Nb3GaC in Cmcm, (130) surface; RPBE; adsorption energy of H by RPBE -1.12 eV
zirconium iron silicide (Zr$_3$Fe$_4$Si$_4$) in Immm, orthorhombic, (100)-oriented surface, slab: large; RPBE; adsorption energy of H by RPBE -1.018 eV
strontium rhodium germanide (SrRh$_4$Ge$_6$) in I$\bar{4}$2m, tetragonal; RPBE (remark: −0.52 eV and −0.24 eV on other faces); adsorption energy of H by RPBE 0.00 eV
L12 LaPd3 in Pm-3m, (111) surface; RPBE; adsorption energy of H by RPBE -0.547 eV; adsorption energy of CO by RPBE -1.26 eV; adsorption energy of H less that of CO by RPBE 0.71 eV
copper tin antimonide (CuSn$_2$Sb$_3$) in R3m, rhombohedral; RPBE; adsorption energy of H by RPBE 0.37 eV; adsorption energy of OH by RPBE 0.28 eV; adsorption energy of H less that of OH by RPBE 0.08 eV
Pd5Ge in C2/m; RPBE; adsorption energy of H by RPBE -0.40 eV
ZrWMo in Imma; RPBE (remark: −0.94 eV and −0.91 eV on other faces); adsorption energy of H by RPBE -0.65 eV
silver iron tin selenide (Ag$_2$FeSnSe$_4$) in Pmn2$_1$, orthorhombic, (010)-oriented surface; RPBE; adsorption energy of H by RPBE 0.806 eV; adsorption energy of CO by RPBE -0.11 eV; adsorption energy of H less that of CO by RPBE 0.92 eV
MgGeAs2 in I-42d; RPBE; adsorption energy of H by RPBE 0.15 eV
titanium nickel carbide (Ti$_4$NiC$_2$) in Cmcm, orthorhombic, (130)-oriented surface; RPBE; adsorption energy of H by RPBE -1.00 eV
barium rhodium antimonide (BaRh$_5$Sb$_3$) in Cmcm, orthorhombic, (001)-oriented surface; RPBE; adsorption energy of H by RPBE -0.72 eV; adsorption energy of O by RPBE 0.12 eV; adsorption energy of H less that of O by RPBE -0.83 eV
Cu3Au-type Ni$_3$Sn(111) surface; RPBE; adsorption energy of H by RPBE -0.71 eV; adsorption energy of OH by RPBE 0.18 eV; adsorption energy of H less that of OH by RPBE -0.89 eV
LaRhSn in P-62m, (11-21) surface; RPBE; adsorption energy of H by RPBE -0.29 eV; adsorption energy of CO by RPBE -1.429 eV; adsorption energy of H less that of CO by RPBE 1.14 eV
CeNi in Cmcm, (010) surface; RPBE; adsorption energy of H by RPBE -0.51 eV; adsorption energy of OH by RPBE -1.54 eV; adsorption energy of H less that of OH by RPBE 1.03 eV
intermetallic Y$_2$Ga$_7$ in P$\bar{3}$m1, trigonal; RPBE; adsorption energy of H by RPBE -0.03 eV; adsorption energy of S by RPBE -1.22 eV; adsorption energy of H less that of S by RPBE 1.19 eV
Gd3Au2In3 in P-62m, (11-21) surface; RPBE; adsorption energy of H by RPBE -0.28 eV; adsorption energy of OH by RPBE -1.58 eV; adsorption energy of H less that of OH by RPBE 1.30 eV
intermetallic Hf$_6$OsBi$_2$(10$\bar{1}$0) surface in P$\bar{6}$2m, hexagonal; RPBE; adsorption energy of H by RPBE -0.963 eV
praseodymium copper germanide (PrCuGe$_2$) in Cmcm, orthorhombic, (131)-oriented surface; RPBE; adsorption energy of H by RPBE 0.21 eV; adsorption energy of OH by RPBE -0.51 eV; adsorption energy of H less that of OH by RPBE 0.72 eV
magnesium platinum aluminum silicide (Mg$_4$Pt$_2$AlSi) in P$\bar{6}$m2, hexagonal, (0001)-oriented surface; RPBE; adsorption energy of H by RPBE -0.19 eV
intermetallic SrLa$_4$Pt$_4$(001) surface in I4/m, tetragonal, slab: large; RPBE; adsorption energy of H by RPBE -0.07 eV; adsorption energy of CO by RPBE -0.708 eV; adsorption energy of H less that of CO by RPBE 0.64 eV
Al2SbAs in I-42d; RPBE (remark: +0.59 eV on another face); adsorption energy of H by RPBE 0.85 eV
Cu$_3$AsS$_4$(110) surface in P$\bar{4}$3m, cubic; RPBE; adsorption energy of H by RPBE -0.41 eV; adsorption energy of Cl by RPBE 0.37 eV; adsorption energy of H less that of Cl by RPBE -0.78 eV
gadolinium iridium antimonide (GdIrSb) in Pnma, orthorhombic, (210)-oriented surface; RPBE; adsorption energy of H by RPBE -0.61 eV; adsorption energy of CO by RPBE -1.832 eV; adsorption energy of H less that of CO by RPBE 1.22 eV
PbZr2O2 in I4/mmm, (103) surface; RPBE; adsorption energy of H by RPBE -0.21 eV; adsorption energy of N by RPBE -1.14 eV; adsorption energy of H less that of N by RPBE 0.92 eV
zinc telluride (ZnTe) in F$\bar{4}$3m, cubic, (110)-oriented surface; RPBE; adsorption energy of H by RPBE 1.57 eV
intermetallic Cr$_5$Ga(010) surface in Cmmm, orthorhombic; RPBE; adsorption energy of H by RPBE -0.26 eV; adsorption energy of CH3 by RPBE 0.10 eV; adsorption energy of H less that of CH3 by RPBE -0.36 eV
Hf$_2$AlC MAX phase(0001) surface, slab: large; RPBE; adsorption energy of H by RPBE -1.32 eV
antiperovskite Mn3CuN in Pm-3m, (100) surface; RPBE; adsorption energy of H by RPBE -0.30 eV; adsorption energy of N by RPBE -0.80 eV; adsorption energy of H less that of N by RPBE 0.498 eV
barium zinc arsenide (BaZn$_2$As$_2$) in P$\bar{3}$m1, trigonal, (10$\bar{1}$1)-oriented surface; RPBE; adsorption energy of H by RPBE 1.06 eV
La2Co3 in Cmce, (010) surface; RPBE; adsorption energy of H by RPBE -0.51 eV; adsorption energy of OH by RPBE -1.88 eV; adsorption energy of H less that of OH by RPBE 1.37 eV
silver mercury aluminum telluride (AgHg$_2$AlTe$_4$) in I$\bar{4}$2m, tetragonal, (001)-oriented surface; RPBE (remark: relaxed again to a volume 10% larger than its try's); adsorption energy of H by RPBE 1.16 eV
rhodium tin silicide (Rh$_3$Sn$_2$Si) in P1, triclinic, (001)-oriented surface; RPBE; adsorption energy of H by RPBE -0.01 eV; adsorption energy of O by RPBE 0.37 eV; adsorption energy of H less that of O by RPBE -0.39 eV